formula; functional; shortest distance to an Au atom at the transition state of the lowest-barrier hop [angstrom]; height above the topmost atom of the clean surface at the saddle point of the lowest-barrier hop [angstrom]; QTAIM (Bader) charge at the saddle point of the lowest-barrier hop [e]; absolute Hirshfeld spin moment of the adatom at the saddle point of the easiest hop [μ_B]
isolated Co adatom on Au(111) under 3% biaxial compressive strain; r²SCAN+rVV10; 2.48; 1.80; 0.53; 2.20